Sb4SeTe5 in Imm2, at 1.5 GPa / DFT-r2SCAN / d_max from Se to its first coordination shell 3.134 Å / ΔV/V0 -3.166 %
Bi3SbSe2Te4 in Pm, +2% biaxial strain in the (010) plane / HSE06+D3 / d_max from Se to its first coordination shell 3.164 Å
orthorhombic ZrAg2Rb2Se4 in C222, No. 21, at 4 GPa / DFT-HSE06 / d_max from Se to its first coordination shell 2.631 Å / ΔV/V0 -12.77 %
Ag3PSe4 in Pmn21, +1.5% biaxial strain in the (001) plane / DFT-r2SCAN / d_max from Se to its first coordination shell 2.247 Å / strain along the (001) plane normal -1.350 %
monoclinic Fe2TeSeS2 in Pm, No. 6, at 4 GPa / DFT-r2SCAN / d_max from Se to its first coordination shell 2.551 Å / ΔV/V0 -3.092 %
orthorhombic Y4GeBiSe2 in Imma, No. 74, at 1 GPa / DFT-r2SCAN / d_max from Se to its first coordination shell 3.058 Å / ΔV/V0 -1.407 %
triclinic C6H2B2Cl2Se4 in P-1, No. 2, -1% biaxial strain in the (001) plane / r2SCAN+D3(BJ) / d_max from Se to its first coordination shell 1.927 Å
Hf2SSeTe2 in Pmm2, at 0.5 GPa / DFT-r2SCAN / d_max from Se to its first coordination shell 2.793 Å / ΔV/V0 -1.270 %
orthorhombic Zr3Se in Cmcm, No. 63 / DFT-r2SCAN / d_max from Se to its first coordination shell 2.945 Å
Cs2SnPbSe6 in P1 / DFT-r2SCAN / d_max from Se to its first coordination shell 2.827 Å
Ge4SeTe3 in Pmc21, -1.5% biaxial strain in the (001) plane / r2SCAN+rVV10 / d_max from Se to its first coordination shell 2.666 Å / strain along the (001) plane normal -0.117 %
monoclinic Ge6SSe2Te3 in C2/m, No. 12, at 1.5 GPa / DFT-r2SCAN / d_max from Se to its first coordination shell 2.830 Å / ΔV/V0 -2.482 %
Cd4SSe2Te in Amm2 / DFT-HSE06 / d_max from Se to its first coordination shell 2.709 Å
orthorhombic Sn2PbSe3 in Immm, No. 71 / DFT-r2SCAN / d_max from Se to its first coordination shell 3.082 Å
monoclinic Cr2CoSe4 in C2/m, No. 12, -1.5% biaxial strain in the (001) plane / DFT-PBEsol / d_max from Se to its first coordination shell 2.550 Å / strain along the (001) plane normal 0.219 %
Al2Se3S2 in Cm, -1% uniaxial strain along [010] / DFT-HSE06 / d_max from Se to its first coordination shell 2.842 Å / mean strain normal to the load axis 0.408 %